Calculated properties

monoclinic CsAgF5 (C2/m, no. 12) | DFT-HSE06 | lowest Γ-point phonon frequency excluding acoustic modes (imaginary reported as negative): 31.31 cm-1
rhombohedral YInSe2 (R-3m, no. 166) | DFT-r2SCAN | maximum phonon frequency at Γ (simulation cell): 200.2 cm-1
monoclinic SrCa4O5 (C2/m, no. 12), +1.6% biaxial strain in the (001) plane, other dimensions held | PBEsol+D3(BJ) | computed energy band gap: 3.39 eV
trigonal BaBiPO6 (P312, no. 149) | MACE-MPA-0 (machine-learned potential) | shear modulus (VRH average): 33.88 GPa | E_Hill: 89.41 GPa | single-crystal elastic constant C11: 178.4 GPa | single-crystal elastic constant C12: 94.75 GPa | single-crystal elastic constant C13: 40.11 GPa | single-crystal elastic constant C33: 96.75 GPa
pyrochlore Sc2Si2O7 (Fd-3m, no. 227) | DD-r²SCANH | computed direct band gap: 6.829 eV
monoclinic NaLi3Cl2I2 (C2, no. 5) | DFT-r2SCAN | heat of formation: -1.76 eV/atom
Al8P4As3Sb (P3m1) | r²SCAN+rVV10 | mean atomic volume: 22.3 Å3/atom
monoclinic FeCr2S4 (C2/m, no. 12), at 6 GPa | HSE03 | D(E) averaged from about 0.2 eV below to about 0.2 eV above EF: 0.245 states/eV per atom
tetragonal Pt5AlGa (P4/mmm, no. 123) | DFT-HSE06 | lowest Γ-point phonon frequency excluding acoustic modes (imaginary reported as negative): 64.23 cm-1
tetragonal Cr2Mn3Al (P4/mmm, no. 123), +3% biaxial strain in the (001) plane | DFT-r2SCAN | mean atomic volume: 11.7 Å3/atom
orthorhombic MoPt3 (Pmmn, no. 59), +0.8% biaxial strain in the (100) plane | MEAM (force field) | E(ε) − E(0): 2.100 meV/atom | mean in-plane stress (negative in compression): 2.694 GPa
orthorhombic MgHgZn2O4 (Pmm2, no. 25) | DFT-PBEsol (remark: doubtful: the gap is so narrow that the bands may be crossed or inverted) | computed energy band gap: 0.08 eV